Computed values

SiO2(101) (α-cristobalite) with a surface hydroxyl density of 4.9 nm⁻² in the form of single silanols, etch step (*CH2)2(*O)SiF + CH3F(g) → (*CH2)(*O)SiF2 + *CH2(CH3) (CH3F breaking the Si-C back bond; CH2 in place of two of the site's O neighbours), 1.63 nm² cell by transition-state theory on RPBE//r2SCAN+rVV10 (remark: r2SCAN+rVV10 missed its lab check on barriers) => log10 of the rate per vacant site in s⁻¹ for barrier crossing from the gas phase, 1 Torr and 25 °C -59.6, log10 of the rate per vacant site in s⁻¹ for barrier crossing from the gas phase, 1 Torr and 250 °C -33.2, log10 of the rate per vacant site in s⁻¹ for barrier crossing from the gas phase, 1 Torr and 600 °C -18.9, log10 k (k in s⁻¹) at 25 °C, starting from the adsorbed state -51.1
Cl-terminated Si(100)-(2×1) (one Cl per dimer atom), etch step (*O)(*Si)(*SiCl)SiCl + HCl(g) → (*O)(*SiCl)SiCl2 + *SiH (HCl breaking the Si-Si back bond; O inserted in one of its back bonds), 1.18 nm² cell by transition-state theory on r2SCAN+rVV10 (remark: this method missed its lab check on barriers; a lower path may exist) => base-10 logarithm of the reaction rate in s⁻¹ per unoccupied site, starting from the gaseous reactant at 1 Torr and 25 °C -25.9, base-10 logarithm of the reaction rate in s⁻¹ per unoccupied site, starting from the gaseous reactant at 1 Torr and 250 °C -13.4, base-10 logarithm of the reaction rate in s⁻¹ per unoccupied site, starting from the gaseous reactant at 1 Torr and 600 °C -6.6, log₁₀ of the surface reaction rate constant k (s⁻¹) from the adsorbed state at 25 °C -20.0, log₁₀ of the surface reaction rate constant k (s⁻¹) from the adsorbed state at 250 °C -6.7
β-Si3N4(0001) with 6.0 NH2 and 6.0 NH per nm², reaction N-SiH2I* + H → N-SiH2* + HI (ligand's removal by a hydrogen atom; following N-H* + SiH2I2 → N-SiH2I* + HI; the grafted Si is bonded to one NH of the surface), 1.50 nm² cell by transition-state theory on HSE06-D3(BJ)//r2SCAN+rVV10 with a ωB97M-V cluster correction (remark: not checked against measurements; the products lie above the transition state; the saddle may be that of another motion) => base-10 logarithm of the forward reaction rate (s⁻¹ per vacant site) for the gaseous reactant at 1 Torr and 100 °C 3.0, base-10 logarithm of the forward reaction rate (s⁻¹ per vacant site) for the gaseous reactant at 1 Torr and 200 °C 3.7, base-10 logarithm of the forward reaction rate (s⁻¹ per vacant site) for the gaseous reactant at 1 Torr and 300 °C 4.2, base-10 logarithm of the forward reaction rate (s⁻¹ per vacant site) for the gaseous reactant at 1 Torr and 400 °C 4.5
H-covered Si0.5Ge0.5(001)-(2×1) under −2.0% epitaxial strain, commensurate with Si, reaction Ge2H6(g) + H* → GeH3* + GeH4(g) (exchange with a surface group; the molecule's Ge atom gives one of its own H atoms to the leaving group, and takes the surface's) at a surface Si atom, 2.36 nm² cell by transition-state theory on HSE06-D3(BJ)//r2SCAN+rVV10 (remark: not checked against measurements; a lower path may exist; one random arrangement of the alloy) => log₁₀ of the rate of crossing the barrier from the gas, per free site, in s⁻¹, at p = 1 Torr and T = 400 °C -7.5, log₁₀ of the rate of crossing the barrier from the gas, per free site, in s⁻¹, at p = 1 Torr and T = 600 °C -5.1, log₁₀ of the rate of crossing the barrier from the gas, per free site, in s⁻¹, at p = 1 Torr and T = 800 °C -3.6, log₁₀ of the rate of crossing the barrier from the gas, per free site, in s⁻¹, at p = 1 Torr and T = 1000 °C -2.5, log10 k (s⁻¹) for barrier crossing from the adsorbed state, 400 °C -0.4, log10 k (s⁻¹) for barrier crossing from the adsorbed state, 600 °C 2.8